Computed values

Task: estimate the DFT-HSE06 result for Sc₆CuTeSe in P6̄2m, #189 (remark: doubtful: it includes the strain energy of another functional's geometry).
Answer: ΔEf -0.7 eV per atom

Task: estimate the HSE06+D3 result for C₁₄H₁₄N₄O₄ in P1̄, #2 (under 1 GPa pressure).
Answer: theoretical min. direct gap 3.151 eV

Task: estimate the r2SCAN+rVV10 result for Mg2Hg2SSe3 in R3m.
Answer: volume per atom 27 Å³/atom

Task: estimate the GW (G₀W₀@r2SCAN) result for In2PbZrO6 in R3 (on the lattice of Sc2PbZrO6).
Answer: theoretical min. direct gap 4.379 eV and median of the optical transition energies 8.571 eV

Task: estimate the MACE-MPA-0 (machine-learned potential) result for GaMnIr₂ intermetallic in P4/mmm, #123.
Answer: elastic constant C44 133.1 GPa, polycrystalline Poisson's ratio ν (Hill average) 0.367, longitudinal wave speed cL in a polycrystal 4.732 km s⁻¹, shear sound speed (polycrystalline) 2.171 km s⁻¹ and Debye temperature from elastic constants 301.3 K

Task: estimate the DFT-r2SCAN result for ZrVW intermetallic in Imma, #74 (ε_[001] = +1.2%, uniaxial).
Answer: maximum distance from V to its first-shell neighbors 2.654 Å and average Poisson strain -0.460 %

Q: What does MS2 give for the titanium cobalt germanide TiCoGe in P6̄2m, #189 (under 10 GPa pressure)?
A: The mean density of states in a window of roughly ±0.2 eV centred on EF is 0.553 states/eV per atom, the spin polarization near EF is 8.50 % and the maximum local spin moment is 0.732 μ_B.

Task: estimate the TPSS result for Ba2SiS4 in Ama2.
Answer: theoretical min. direct gap 3.539 eV